crystal, symmetry, case, method, result
Y₆WS₁₂, R-3, under biaxial strain of -2.4% in the (0001) plane, LDA, hole mass (harmonic mean over directions) 0.559 m_e
ordered AlAs₀.₈Sb₀.₂, I-4, +1.5% axial strain in the [001] direction, HSE06, volume 24.2 Å³ per atom